First-principles data

DFT (PBEsol) predicts that LuAgO$_2$ (P6$_3$/mmc, No. 194) has a G$_H$ of 32.48 GPa, a Hill Young's modulus E$_H$ of 89.53 GPa, an elastic stiffness c11 of 183.9 GPa, an elastic stiffness c12 of 62.47 GPa and an elastic stiffness c13 of 88.41 GPa.